With DFT-r2SCAN, we obtain for Ca on Al's site next to Si on Al's site in wurtzite AlN (P63mc) (charge 0, C1 symmetry, atom: the defect's Si, with 4 N as neighbours) a highest local vibrational mode (LVM) frequency with only this atom allowed to move of 604 1/cm, a ν̃_E (intermediate-stiffness axis, all other atoms fixed) of 546 1/cm and an Einstein-oscillator wavenumber ν̃_E for one atom vibrating along its axis of smallest force constant in an otherwise rigid lattice of 523 1/cm. With r²SCAN with HSE06 band edges, we obtain for substitutional Li on the Zn site in sphalerite (zinc sulphide) (with the pure elements as reservoirs) (remark: not checked against measurements) a formation energy with the Fermi level at midgap of -0.44 eV and a most stable charge state with the Fermi level at midgap of -1 e. Calculations on CO adsorbed on a free monolayer of MoSe2 (coverage 0.66 per nm², intact) with rev-vdW-DF2//r²SCAN+rVV10 (remark: not checked against measurements) yield an adsorption energy, defined as E(adsorbate/surface) − E(surface) − E(free adsorbate) of -0.10 eV. Calculations on polar orthorhombic (Pca21) HfO2 with Eu on 6.25% of the cation sites and compensating vacancies on 1.56% of the O sites (stress-free, one quasi-random Hf30Eu2O63 cell, uniform polarization reversal with oxygen crossing the cation planes, through Pbcm) with r²SCAN+rVV10 (remark: this method missed its lab check; real films switch at far lower fields) yield an Ec,int from the path's maximum slope, forward direction of 18.0 MV/cm and a backward intrinsic coercive field (maximum-slope estimate from the switching path) of 17.9 MV/cm. Calculations on a complex of substitutional Al on the Hf site and substitutional Y on the Zr site in ordered Hf₀.₅Zr₀.₅O₂ (Pc, #7) (polar orthorhombic phase, Hf and Zr in alternate (001) planes, charge -1, spin 1/2, about C1 symmetry, nucleus: Zr with 7 O at 2.00 to 2.31 Å, 3.2 Å from the atom with the most spin) with PBEsol on HSE06 geometries (remark: this charge is never the stable one) yield a quadrupolar coupling constant of ⁹¹Zr of 45.4 MHz and a Voronoi atomic spin population ρ of -0.003 electrons. Calculations on the reaction Cu(dmap)* → Cu(CH3N(CH3)CH2C(CH3)O)* + H* on Al/Cu-terminated η2-CuAl(001) (axes b < c < a) (dmap: 1-dimethylamino-2-propoxide) with harmonic transition-state theory on r²SCAN+rVV10//rev-vdW-DF2 (remark: the same calculation in rev-vdW-DF2 missed its lab check on barriers; the barrier may be too low, as DFT didn't follow the whole path) yield a log10 of the rate constant of the forward reaction in s⁻¹ at 200 °C of -0.1, a log10 of the rate constant of the forward reaction in s⁻¹ at 300 °C of 2.2, a log10 of the rate constant of the forward reaction in s⁻¹ at 400 °C of 3.9 and a base-10 logarithm of the per-site reverse rate constant in s⁻¹ at 300 °C and unit coverages of 6.4. Calculations on a C atom (in C6H18HfN3; bonded to 3 H and N; one of 6 alike) of the adsorbed product of the step Hf(NMe2)4 → Hf(NMe2)3* + NMe2* on bare hexagonal La2O3(0001) (coverage 0.83 per nm²) with r²SCAN ΔSCF on r²SCAN+rVV10 geometries (remark: not checked against measurements; the product may have lower forms) yield a ΔBE_initial(C 1s) vs. C bonded to 3 H and N in gas-phase Hf(NMe2)4, 8-atom mean of -0.43 eV. With TASK, we obtain for O interstitial near the o-Hf₀.₅Zr₀.₅O₂(100)/a-Al₂O₃ interface (4.4 Å into the amorphous Al2O3 from interface 1, bonded to 3 Al at charge 0, bonded to 3 Al at charge -2) (remark: one site in one model; the defect moves or rebonds away from this site; not converged with the cell's size; a charge may be bound only by the small cell; its depth differs with its charge; the same calculation in HSE06 missed its lab check) an effective correlation energy U for defect charge q = -1 of -0.57 eV. Calculations on a Pt(111) substrate under thermal ALD cycles of CpPtMe3 followed by O₃ (doses: 10 Pa for 2 s then 100 Pa for 10 s, with 5 s purges) with a mean-field microkinetic model on rev-vdW-DF2 (worse than guessing on published processes) (remark: this model missed its lab check; the precursor already loosens a ligand as it lands; the model has no sink for the precursor's carbon, so any that stays limits growth; saturation is unsure, as dense layers rebuild the surface; the precursor may go on decomposing, so the real window may end far lower; the film may be impure) yield a T_min of the ALD window (scan range 50–400 °C) of 100 °C. Calculations on the post-reaction complex of the gas-phase protolysis Co(CH₂CHCH₂)(CO)₃ + (CH₃)₃CNH₂ → Co((CH₃)₃CNH)(CO)₃ + CH₃CHCH₂ (singlet) with ωB97X-V yield a Co–C distance (bond broken in the reaction) of 2.13 Å, a MBO(Co–C) for the bond broken during the reaction of 1.06, a H–N distance (bond broken in the reaction) of 2.42 Å, a MBO(H–N) for the bond broken during the reaction of 0.00, a d(Co–N) for the bond formed by the reaction of 1.97 Å and a Mayer bond order for the cobalt–nitrogen bond established in the course of the reaction of 0.77. Calculations on Co at the Ir(111)/bcc Ta(110) coincidence interface (one solute atom per 0.77 nm², matched at 6:5 surface cells, rotated by 19.5°, Ta strained by 0.8% and -1.3%) with DFT-PBEsol (remark: the same calculation in r2SCAN missed its lab check; an idealized interface, with no sites tried inside the Ta; the conductor would break within itself first) yield a Rice-Wang change in cleavage work per impurity atom (negative when embrittling), impurity left on the Ir side of the cleaved interface of -0.10 eV. Calculations on Cd substituting for Si at the 30° Shockley partial in silicon (Fd3̄m, #227) (Burgers vector 1/6⟨112⟩, line along ⟨110⟩, glide plane (111), core structure: glide set, with its core atoms paired along the line, one defect per 15.4 Å of line) with DFT-r2SCAN (remark: this method missed its lab check) yield an Eb to the dislocation (Eb > 0 attractive), EF − E_VBM = 0.14 eV of 1.24 eV and an Eb to the dislocation (Eb > 0 attractive), EF − E_VBM = 0.73 eV of 0.85 eV.